Crystal & Space group & System & Functional & Remark & Magnetic moment [μB per atom] \\
\hline
VBPO & P4/nmm & - & PBEsol & - & 0.60 \\
CoPd2Ni9 & I4/mmm & I4/mmm order with 67% unlike pairs & BEEF-vdW & - & 0.68 \\
MnLiTl$_{2}$H$_{6}$ & P-3m1 & - & MS-B86bl & - & 0.20 \\
Mn$_{2}$Ge & P6$_{3}$/mmc & spins alternating (11-20) planes & PBEsol & - & 0.00 \\
Mn2NiGa3 & P4/mmm & - & BLYP & - & 0.75 \\
WVO$_{4}$ & Pmc2$_{1}$ & - & r2SCAN-L & - & 0.34 \\
Li6Mn5SbO12 & C2/m & - & r2SCAN & - & 0.92 \\
Pt4CoRhCu8 & P2/m & - & SOGGA & - & 0.15 \\
Al$_{5}$Mn$_{2}$Hf & I4/mmm & - & r2SCAN-L & - & 0.00 \\
VZrHfS$_{6}$ & R3 & - & HSE12s & - & 0.15 \\
Ni$_{3}$MnHf$_{2}$ & R-3m & spins parallel & SCAN+rVV10 & - & 0.50 \\
WCr2PtC & P4/mmm & +1% biaxial strain in the (001) plane & PBEsol+SOC & - & 0.00 \\
UNiP2 & P4/nmm & - & LDA & - & 0.23 \\
Mo$_{7}$Mn & P4/mmm & -0.8% biaxial strain in the (100) plane & v2-sregTM & - & 0.22 \\
BaNiO2 & P3121 & spins up-up-down & PBEsol+U & - & 0.17 \\
Ni$_{6}$FeGe & P4/mmm & - & LDA & - & 0.64 \\
Mn$_{2}$Mg$_{2}$S$_{3}$Se & Cm & +3% uniaxial strain along [001] & TASK & - & 0.00 \\
Nb$_{2}$CoO$_{6}$ & P4$_{2}$/mnm & - & r2SCAN+rVV10 & - & 0.33 \\
Bi$_{2}$NiMn$_{6}$ & P-62m & -1% biaxial strain in the (10-10) plane & r2SCAN & doubtful & 0.05 \\
Co$_{3}$ZrTi$_{2}$ & P4/mmm & on the lattice of Hf2ZrCo3 & LDA & doubtful & 0.00 \\
CoPd7Pt & Imm2 & spins alternating (110) planes & PBEsol & - & 0.00 \\
NiCsBr$_{3}$ & P6$_{3}$/mmc & - & PBEsol & - & 0.40 \\
SnPt$_{2}$U$_{2}$ & P4/mbm & - & PBEsol & - & 0.73 \\
MnGe$_{3}$S$_{2}$Te$_{2}$ & R-3m & - & revTPSS & - & 0.62 \\
Al$_{5}$AgNi$_{2}$Co$_{2}$ & P2/m & on the lattice of Co2Ni2CuAl5 & r2SCAN & - & 0.15 \\
Pd$_{2}$Co$_{3}$ & P4/mmm & - & PBEsol & - & 1.22 \\
FeKO$_{3}$ & R-3 & - & SOGGA & - & 0.00 \\
Ni$_{6}$PdFe & P4/mmm & - & PBEsol & - & 0.83 \\
CrIBr$_{2}$ & C2 & spins alternating (001) planes & rVV10 & - & 0.00 \\
NpP$_{2}$ & P4/nmm & - & r2SCAN & - & 0.98 \\
VTaSi$_{3}$C$_{5}$ & Cm & - & EV93 & - & 0.07 \\
wolframite WNiO$_{4}$ & - & spins up-up-down-down & PBEsol+U & - & 0.00 \\